Calculated properties

monoclinic CsGa(SeO4)2 (C2/m, #12) by r2SCAN shifted to the HSE06 gap => onset of direct absorption at 1 per μm 5.55 eV, computed onset above band gap 0.47 eV, onset of direct absorption at 10 per μm 6.43 eV, direct absorption at 589 nm 0.00 per μm, efficiency of an ideal solar cell 0.5 μm thick by direct absorption 0.0 %
orthorhombic CeY2UO8 (Pmmm, #47) by r2SCAN shifted to the HSE06 gap => onset of direct absorption at 1 per μm 3.59 eV, computed onset above band gap 0.74 eV, onset of direct absorption at 10 per μm 3.75 eV, direct absorption at 589 nm 0.00 per μm, efficiency of an ideal solar cell 0.5 μm thick by direct absorption 1.4 %
hexagonal Rb3Ta3O6(BO3)2 (P-62m, #189) by r2SCAN shifted to the HSE06 gap => onset of direct absorption at 1 per μm 4.95 eV, computed onset above band gap 0.80 eV, onset of direct absorption at 10 per μm 5.34 eV, direct absorption at 589 nm 0.00 per μm, efficiency of an ideal solar cell 0.5 μm thick by direct absorption 0.0 %
triclinic C12H8O4 (P-1, #2) by r2SCAN+rVV10 shifted to the HSE06 gap => onset of direct absorption at 1 per μm 3.23 eV, computed onset above band gap 0.10 eV, onset of direct absorption at 10 per μm 3.50 eV, direct absorption at 589 nm 0.00 per μm, efficiency of an ideal solar cell 0.5 μm thick by direct absorption 2.6 %
rhombohedral AcHBrCl (R3m, #160) by r2SCAN+rVV10 shifted to the HSE06 gap => onset of direct absorption at 1 per μm 5.76 eV, computed onset above band gap 0.25 eV, onset of direct absorption at 10 per μm 5.91 eV, direct absorption at 589 nm 0.00 per μm, efficiency of an ideal solar cell 0.5 μm thick by direct absorption 0.0 %
ZnSiTeO6 (P-31c) by r2SCAN shifted to the HSE06 gap => onset of direct absorption at 1 per μm 4.83 eV, computed onset above band gap 0.27 eV, onset of direct absorption at 10 per μm 5.77 eV, direct absorption at 589 nm 0.00 per μm, efficiency of an ideal solar cell 0.5 μm thick by direct absorption 0.0 %
triclinic C13H18N4S (P-1, #2) by r2SCAN+rVV10 shifted to the HSE06 gap => onset of direct absorption at 1 per μm 4.72 eV, computed onset above band gap 0.01 eV, onset of direct absorption at 10 per μm 4.75 eV, direct absorption at 589 nm 0.00 per μm, efficiency of an ideal solar cell 0.5 μm thick by direct absorption 0.0 %
monoclinic K2Hg3F8 (C2/m, #12) by r2SCAN shifted to the HSE06 gap => onset of direct absorption at 1 per μm 4.52 eV, computed onset above band gap 0.76 eV, onset of direct absorption at 10 per μm 5.70 eV, direct absorption at 589 nm 0.00 per μm, efficiency of an ideal solar cell 0.5 μm thick by direct absorption 0.0 %
triclinic C28H22Cl2N4O8Re2 (P-1, #2) by r2SCAN+rVV10 shifted to the HSE06 gap => onset of direct absorption at 1 per μm 3.08 eV, computed onset above band gap 0.03 eV, onset of direct absorption at 10 per μm 3.17 eV, direct absorption at 589 nm 0.00 per μm, efficiency of an ideal solar cell 0.5 μm thick by direct absorption 2.8 %
triclinic C7H11N3O3 (P-1, #2) by r2SCAN+rVV10 shifted to the HSE06 gap => onset of direct absorption at 1 per μm 2.79 eV, computed onset above band gap 0.04 eV, onset of direct absorption at 10 per μm 2.83 eV, direct absorption at 589 nm 0.00 per μm, efficiency of an ideal solar cell 0.5 μm thick by direct absorption 5.1 %
Li2PbGeO4 (Pmn21) by r2SCAN shifted to the HSE06 gap => onset of direct absorption at 1 per μm 4.41 eV, computed onset above band gap 0.00 eV, onset of direct absorption at 10 per μm 4.74 eV, direct absorption at 589 nm 0.00 per μm, efficiency of an ideal solar cell 0.5 μm thick by direct absorption 0.0 %
monoclinic Na2Ba3Cr4F20 (P2_1/c, #14) by r2SCAN+U shifted to the HSE06 gap => onset of direct absorption at 1 per μm 5.66 eV, computed onset above band gap 0.19 eV, onset of direct absorption at 10 per μm 8.21 eV, direct absorption at 589 nm 0.00 per μm, efficiency of an ideal solar cell 0.5 μm thick by direct absorption 0.0 %
orthorhombic NaCaVO4 (Cmcm, #63) by r2SCAN shifted to the HSE06 gap => onset of direct absorption at 1 per μm 5.38 eV, computed onset above band gap 0.01 eV, onset of direct absorption at 10 per μm 5.57 eV, direct absorption at 589 nm 0.00 per μm, efficiency of an ideal solar cell 0.5 μm thick by direct absorption 0.0 %
monoclinic C10H15N3O5 (P2_1, #4) by r2SCAN+rVV10 shifted to the HSE06 gap => onset of direct absorption at 1 per μm 4.89 eV, computed onset above band gap 0.16 eV, onset of direct absorption at 10 per μm 4.89 eV, direct absorption at 589 nm 0.00 per μm, efficiency of an ideal solar cell 0.5 μm thick by direct absorption 0.0 %
tetragonal KTl2InF6 (I4/m, #87) by r2SCAN shifted to the HSE06 gap => onset of direct absorption at 1 per μm 5.47 eV, computed onset above band gap 0.29 eV, onset of direct absorption at 10 per μm 5.59 eV, direct absorption at 589 nm 0.00 per μm, efficiency of an ideal solar cell 0.5 μm thick by direct absorption 0.0 %
orthorhombic tellurium dioxide (Pnma, #62) by r2SCAN+rVV10 shifted to the HSE06 gap => onset of direct absorption at 1 per μm 4.56 eV, computed onset above band gap 0.31 eV, onset of direct absorption at 10 per μm 4.81 eV, direct absorption at 589 nm 0.00 per μm, efficiency of an ideal solar cell 0.5 μm thick by direct absorption 0.0 %
monoclinic RbLu(SeO4)2 (C2/m, #12) by r2SCAN shifted to the HSE06 gap => onset of direct absorption at 1 per μm 6.63 eV, computed onset above band gap 0.59 eV, onset of direct absorption at 10 per μm 6.97 eV, direct absorption at 589 nm 0.00 per μm, efficiency of an ideal solar cell 0.5 μm thick by direct absorption 0.0 %
hexagonal GdHIBr (P6_3mc, #186) by r2SCAN+rVV10 shifted to the HSE06 gap => onset of direct absorption at 1 per μm 4.29 eV, computed onset above band gap 0.17 eV, onset of direct absorption at 10 per μm 4.89 eV, direct absorption at 589 nm 0.00 per μm, efficiency of an ideal solar cell 0.5 μm thick by direct absorption 0.0 %
triclinic CoSnF6·6H2O (P-1, #2) by r2SCAN+U+rVV10 shifted to the HSE06 gap => onset of direct absorption at 1 per μm 6.12 eV, computed onset above band gap 1.96 eV, onset of direct absorption at 10 per μm 8.09 eV, direct absorption at 589 nm 0.00 per μm, efficiency of an ideal solar cell 0.5 μm thick by direct absorption 0.0 %
tetragonal SrBeGeO4 (I-4, #82) by r2SCAN shifted to the HSE06 gap => onset of direct absorption at 1 per μm 6.30 eV, computed onset above band gap 0.11 eV, onset of direct absorption at 10 per μm 7.01 eV, direct absorption at 589 nm 0.00 per μm, efficiency of an ideal solar cell 0.5 μm thick by direct absorption 0.0 %
rhombohedral RbGaAl2Br8 (R-3, #148) by r2SCAN+rVV10 shifted to the HSE06 gap => onset of direct absorption at 1 per μm 4.77 eV, computed onset above band gap 0.15 eV, onset of direct absorption at 10 per μm 4.98 eV, direct absorption at 589 nm 0.00 per μm, efficiency of an ideal solar cell 0.5 μm thick by direct absorption 0.0 %
orthorhombic barium dititanate (Pnma, #62) by r2SCAN shifted to the HSE06 gap => onset of direct absorption at 1 per μm 4.85 eV, computed onset above band gap 0.31 eV, onset of direct absorption at 10 per μm 5.24 eV, direct absorption at 589 nm 0.00 per μm, efficiency of an ideal solar cell 0.5 μm thick by direct absorption 0.0 %
monoclinic cesium tetrachloroaurate (C2/c, #15) by r2SCAN+rVV10 shifted to the HSE06 gap => onset of direct absorption at 1 per μm 3.13 eV, computed onset above band gap 0.10 eV, onset of direct absorption at 10 per μm 3.42 eV, direct absorption at 589 nm 0.00 per μm, efficiency of an ideal solar cell 0.5 μm thick by direct absorption 3.2 %
ZnAl2Te2Se2 (P1) by r2SCAN+rVV10 shifted to the HSE06 gap => onset of direct absorption at 1 per μm 2.92 eV, computed onset above band gap 0.16 eV, onset of direct absorption at 10 per μm 3.49 eV, direct absorption at 589 nm 0.00 per μm, efficiency of an ideal solar cell 0.5 μm thick by direct absorption 5.9 %
orthorhombic Na2SrCl4 (Cmcm, #63) by r2SCAN+rVV10 shifted to the HSE06 gap => onset of direct absorption at 1 per μm 6.52 eV, computed onset above band gap 0.04 eV, onset of direct absorption at 10 per μm 7.36 eV, direct absorption at 589 nm 0.00 per μm, efficiency of an ideal solar cell 0.5 μm thick by direct absorption 0.0 %
orthorhombic MgZnO2 (Pmc2_1, #26) by r2SCAN shifted to the HSE06 gap => onset of direct absorption at 1 per μm 3.89 eV, computed onset above band gap 0.03 eV, onset of direct absorption at 10 per μm 4.52 eV, direct absorption at 589 nm 0.00 per μm, efficiency of an ideal solar cell 0.5 μm thick by direct absorption 0.1 %
trigonal Cs2PoF6 (P-3m1, #164) by r2SCAN shifted to the HSE06 gap with spin–orbit coupling => onset of direct absorption at 1 per μm 4.99 eV, computed onset above band gap 0.07 eV, onset of direct absorption at 10 per μm 4.99 eV, direct absorption at 589 nm 0.00 per μm, efficiency of an ideal solar cell 0.5 μm thick by direct absorption 0.0 %
monoclinic CuP3O8 (C2/m, #12) by r2SCAN shifted to the HSE06 gap => onset of direct absorption at 1 per μm 4.73 eV, computed onset above band gap 0.59 eV, onset of direct absorption at 10 per μm 6.27 eV, direct absorption at 589 nm 0.00 per μm, efficiency of an ideal solar cell 0.5 μm thick by direct absorption 0.0 %
triclinic HgAlBr4 (P-1, #2) by r2SCAN+rVV10 shifted to the HSE06 gap => onset of direct absorption at 1 per μm 3.47 eV, computed onset above band gap 0.14 eV, onset of direct absorption at 10 per μm 3.50 eV, direct absorption at 589 nm 0.00 per μm, efficiency of an ideal solar cell 0.5 μm thick by direct absorption 1.4 %
K2Ca3Si3O10 (P-1) by r2SCAN shifted to the HSE06 gap => onset of direct absorption at 1 per μm 6.87 eV, computed onset above band gap 1.01 eV, onset of direct absorption at 10 per μm 7.81 eV, direct absorption at 589 nm 0.00 per μm, efficiency of an ideal solar cell 0.5 μm thick by direct absorption 0.0 %
monoclinic europium phosphate (P2_1/c, #14) by r2SCAN shifted to the HSE06 gap => onset of direct absorption at 1 per μm 2.92 eV, computed onset above band gap 0.03 eV, onset of direct absorption at 10 per μm 3.00 eV, direct absorption at 589 nm 0.00 per μm, efficiency of an ideal solar cell 0.5 μm thick by direct absorption 5.6 %
orthorhombic Zr11VO24 (Pmm2, #25) by r2SCAN+U shifted to the HSE06 gap => onset of direct absorption at 1 per μm 4.23 eV, computed onset above band gap 1.15 eV, onset of direct absorption at 10 per μm 6.46 eV, direct absorption at 589 nm 0.00 per μm, efficiency of an ideal solar cell 0.5 μm thick by direct absorption 0.0 %